DFT results

formula; symmetry; system; theory; result
Ir6Ba7O19; C2/m; -; hybrid DFT (HSE06); computed minimum direct band gap 1.11 eV
Ce2BaO2N2; R-3m; -; DFT (r2SCAN); ΔE_f -2.3 eV atom⁻¹
GaZn3Y; I4mm; no spin; r2SCAN+rVV10; "density 6.71 g/cm^3; E_coh per atom 2.95 eV atom⁻¹; density of states at the Fermi level 0.325 per eV per atom"
Nb2HfO5; P-1; -; DFT (r2SCAN); volume per atom 14 Å³ per atom
GaBe2Ni4Mn; P4/mmm; -; DFT (r2SCAN); ΔE_f -0.4 eV atom⁻¹
CuCa2Se3; P63/mcm; -; DFT (r2SCAN); magnetic moment 0.2 μB per atom
WFe2O6; P-31m; -; DFT (r2SCAN); computed bandgap 1.1 eV
Mn2GeSe5; C2221; -; HSE06+D3; volume per atom 23 Å³ per atom
CaRuSb2Te6; Pm; -; DFT (r2SCAN); "density 6.16 g/cm^3; E_compound − E_competing phases 68 meV/atom; E_coh per atom 3.21 eV atom⁻¹; density of states at the Fermi level 0.04 per eV per atom"
RuGa2O7; Pa-3; -; r2SCAN+rVV10; "density 4.42 g/cm^3; E_compound − E_competing phases 419 meV/atom; E_coh per atom 4.31 eV atom⁻¹"
NaSb2Si2O6N; R32; -; hybrid DFT (HSE06); computed bandgap 3.7 eV
La3SrSbSe4; P4/nmm; -; DFT (r2SCAN); volume per atom 29 Å³ per atom